Computed values

When iridium on the gallium site in alpha-GaN (charge +1, spin 1/2, about Cs symmetry, nucleus: Ga with 4 N at 1.93 to 1.99 Å, 3.19 Å from the atom with the most spin, mean of 2 alike) is calculated with DD-PBE0 on HSE06 geometries (remark: the isotropic part lacks core polarization), the isotropic hf interaction constant a of ⁶⁹Ga is -11.2 MHz and the ⁶⁹Ga anisotropic hyperfine parameter b (A∥ = a + 2b) is 0.90 MHz.